FeMnAs(10-10) surface [P-62m, hexagonal], film thickness 5.4 Å by HSE06 -> density of states within about 0.2 eV of the Fermi energy 0.236 states/eV per atom, spin polarisation in the vicinity of the Fermi level 25.15 %, largest on-site spin moment 4.049 Bohr magnetons
Pb5STeSe3 [Imm2] by HSE06 (remark: doubtful: the cell and its end members may not have kept one structure) -> Pb5SSe4–Pb5STe4 mixing energy (Immm endmembers as reference) 12.64 meV atom⁻¹
Al5In2Sb7 [Imm2, orthorhombic], neutral Sb-site vacancy (site 1 of 4), 28-atom host supercell by rMS-RPBEl (remark: doubtful) -> net spin magnetization integrated over the cell 0.332 Bohr magnetons, largest on-site spin moment 0.042 Bohr magnetons
FeIr5 [Cm] by r2SCAN -> V/N 14.0 Å³ per atom
Pb2SSe(110) surface [I41/amd, tetragonal], film thickness 10.6 Å by HSE06 -> electron affinity (EA) 4.16 eV
Cd2GeAs4 [Pnma, orthorhombic] by LDA (remark: doubtful: it includes the strain energy of another functional's geometry) -> heat of formation -0.02 eV atom⁻¹
CuNi6Ir [P4/mmm, tetragonal], Pt atom occupying a Ni lattice site (next to 4 Ir and 8 Ni), substituted fraction x = 1/24 by PBEsol -> density of states within about 0.4 eV of the Fermi energy 1.472 states/eV per atom, spin polarisation in the vicinity of the Fermi level -23.81 %, largest on-site spin moment 0.535 Bohr magnetons
SrSiV2O8(10-10) surface [P-3, trigonal], film thickness 9.2 Å by HISS -> computed energy band gap 5.44 eV
TiPd2Sn, (110) film, about 9 Å thick, with Fe for the outermost Pd by r2SCAN (remark: doubtful) -> work function φ 4.32 eV
LaSi2TaO8 [I-4, tetragonal], neutral Ta-on-Si antisite defect (site 2 of 2), vs. pure elements, 24 atoms/cell by HSE06 (remark: doubtful: it includes the strain energy of another functional's geometry) -> E_form 1.82 eV
B2 NiAl [Pm-3m], W substituting for Ni, 1 in 16 by r2SCAN -> substitution energy E_sub 2.60 eV
PdNi3Ga3Al [R3], neutral Al vacancy, 32-atom cell by BEEF-vdW -> density of states within about 0.4 eV of the Fermi energy 0.464 states/eV per atom